DFT results

Compound, Symmetry, Case, Theory, Remark, Maximum zone-center phonon frequency (no LO-TO splitting) [cm-1]
CoBi₂O₆, #162, "uniaxial strain ∥ [0001]: +2.4%, transverse dimensions constant", r2SCAN, without LO-TO splitting, 506
W₂HfSi₂C₅, #156, -, PBEsol, without LO-TO splitting, 827
Rb₂Li₂SSe, #99, -, PBEsol, without LO-TO splitting, 376
ZrTi₃O₂S₂, #156, -, SevenNet-0 (machine-learned potential), doubtful: it relaxed to a cell whose proportions differ from the given one's by over 8%; without LO-TO splitting, 367